Compound & Symmetry & Theory & Computed band-gap energy [eV] \\
\hline
ScInGa2O6 & P-3m1 & mBJ & 4.2 \\